Simulation summary

When a neutral S vacancy (site 6 of 7) in Mo3ReS7Te (space group Pm) (24-atom cell) is calculated with rVV10, the density of states within about 0.4 eV of the Fermi level is 0.431 states/eV per atom, the spin polarisation near the Fermi level is 4.12 %, the net spin moment of the cell is 0.547 μB and the largest spin moment on one atom is 0.170 μB.
When Sc at the Ti position (Sc_Ti) in 1T-TiTe₂ (space group P3̄m1) (1 in 9) is calculated with rVV10, the density of states within about 0.4 eV of the Fermi level is 0.489 states/eV per atom.
When Ba at the Ca position (Ba_Ca) in tetragonal CaSi₂ (1 in 10) is calculated with HISS, the density of states within about 0.4 eV of the Fermi level is 0.232 states/eV per atom.
We ran r²SCAN on a neutral Zn-on-Sr antisite (Zn_Sr) (12-fold site) in monoclinic SrCa₃Zn (space group Cm) (30-atom cell) and found that its density of states within about 0.4 eV of the Fermi level is 0.990 states/eV per atom.
When a neutral Au vacancy (V_Au) in orthorhombic Ti₃AuC (space group Cmcm) (30-atom cell) is calculated with GGA-PBEsol, the density of states within about 0.4 eV of the Fermi level is 0.803 states/eV per atom.
When La3RhAl3Ge2 (space group P31m) is calculated with DFT-LDA, the density of states within about 0.4 eV of the Fermi level is 0.461 states/eV per atom.
When a neutral S-on-Te antisite (S_Te) in rhombohedral Sc₂TeS (space group R3m) (28-atom cell) is calculated with LAK (remark: doubtful: the average over energy may be far from the value at the Fermi level itself, and can even change the other way), the density of states within about 0.4 eV of the Fermi level is 0.389 states/eV per atom.
When A15 Mo₃Al is calculated with AM05, the density of states within about 0.4 eV of the Fermi level is 0.447 states/eV per atom.
When monoclinic BaSrCuO₃ (space group C2/c) is calculated with DFT-LDA, the density of states within about 0.4 eV of the Fermi level is 0.136 states/eV per atom.
We ran HSE on a neutral Mg-on-Sn antisite (Mg_Sn) in rhombohedral Mg₄Ag₃Sn (space group R3̄m) (32-atom cell) and found that its density of states within about 0.4 eV of the Fermi level is 0.247 states/eV per atom.
When Pb at the Ta position (Pb_Ta) in L12 TaCo₃ (1 in 8) is calculated with r²SCAN, the density of states within about 0.4 eV of the Fermi level is 0.892 states/eV per atom.
When tetragonal YbFe₄Ge₂ (space group P4₂/mnm) is calculated with HSE, the density of states within about 0.4 eV of the Fermi level is 0.535 states/eV per atom, the spin polarisation near the Fermi level is -33.57 % and the largest spin moment on one atom is 2.846 μB.
When Mo2CSi (space group P-6m2) is calculated with vdW-DF3-opt2, the density of states within about 0.4 eV of the Fermi level is 0.493 states/eV per atom.
When Ti substituting for Nb in Ta3NbW4 (space group Pmmm) (1 in 4) is calculated with HSE, the density of states within about 0.4 eV of the Fermi level is 0.683 states/eV per atom.
When orthorhombic IrCuAl₂ (space group Cmme) is calculated with GGA-PBEsol, the density of states within about 0.4 eV of the Fermi level is 0.095 states/eV per atom.
We ran r2SCAN+D3(BJ)-ATM on P substituting for Se (site 4 of 6) in Pt5Se6Te4 (space group P3m1) (1 in 18) and found that its density of states within about 0.4 eV of the Fermi level is 0.266 states/eV per atom.
We ran r²SCAN on Ca at the Au position (Ca_Au) in tetragonal Nb₃Au₂ (space group I4/mmm) (1 in 10) and found that its density of states within about 0.4 eV of the Fermi level is 0.627 states/eV per atom.
We ran HSE03 on tetragonal Mo₅Ir₄Rh (space group P4/mmm) and found that its density of states within about 0.4 eV of the Fermi level is 0.437 states/eV per atom.
We ran GGA-PBEsol on a neutral O interstitial in ScZr2ZnN (space group P4/mmm) (30-atom cell) and found that its density of states within about 0.4 eV of the Fermi level is 0.526 states/eV per atom.
When a neutral Cu-on-Rh antisite (Cu_Rh) in tetragonal ScRhCuSi₂ (space group I4̄m2) (25-atom cell) is calculated with GGA-PBEsol, the density of states within about 0.4 eV of the Fermi level is 0.506 states/eV per atom.
When trigonal Sc₆RhTe₂ (space group P31m) is calculated with r²SCAN, the density of states within about 0.4 eV of the Fermi level is 0.967 states/eV per atom.
We ran LDA (VWN) on a neutral Al-on-Rh antisite (Al_Rh) (site 1 of 2) in orthorhombic Rh₃CuAl₄ (space group Pmmm) (32-atom cell) and found that its density of states within about 0.4 eV of the Fermi level is 0.358 states/eV per atom.
When cubic Ca₆Mg₂O (space group Fm3̄m) is calculated with r²SCAN, the density of states within about 0.4 eV of the Fermi level is 0.745 states/eV per atom.
When P at the N position (P_N) in rhombohedral Sr₃MgN (space group R3̄m) (1 in 7) is calculated with HSE, the density of states within about 0.4 eV of the Fermi level is 0.615 states/eV per atom.
We ran GGA-PBEsol on the neutral Ta self-interstitial (Taᵢ) in trigonal Ta₇NbN₄ (space group P3m1) (48-atom cell) and found that its density of states within about 0.4 eV of the Fermi level is 0.431 states/eV per atom.
When orthorhombic Co₄BC (space group Fdd2) is calculated with WC, the density of states within about 0.4 eV of the Fermi level is 1.087 states/eV per atom.
When orthorhombic Fe₃Co₂Ni₇ (space group Amm2) is calculated with GGA-PBEsol, the density of states within about 0.4 eV of the Fermi level is 0.820 states/eV per atom, the spin polarisation near the Fermi level is -47.56 % and the largest spin moment on one atom is 2.782 μB.
When a neutral La interstitial in LaPd3In2 (space group P63/mmc) (36-atom cell) is calculated with rev-vdW-DF2, the density of states within about 0.4 eV of the Fermi level is 0.516 states/eV per atom.
When tetragonal CaMgLaAg (space group P4mm) is calculated with HSE, the density of states within about 0.4 eV of the Fermi level is 0.694 states/eV per atom.
We ran GGA-PBEsol on Si at the Ge position (Si_Ge) (site 2 of 3) in monoclinic LaYRh₂Ge₄ (space group C2/m) (1 in 16) and found that its density of states within about 0.4 eV of the Fermi level is 0.440 states/eV per atom.
We ran r²SCAN on a neutral Mg vacancy (V_Mg) (site 2 of 5) in tetragonal CaMg₁₄Zr (space group P4/mmm) (32-atom cell) and found that its density of states within about 0.4 eV of the Fermi level is 0.568 states/eV per atom.
When a neutral Pd-on-Te antisite (Pd_Te) (site 2 of 2) in monoclinic La₄IrPdTe₂ (space group P2/m) (32-atom cell) is calculated with HSE, the density of states within about 0.4 eV of the Fermi level is 0.507 states/eV per atom.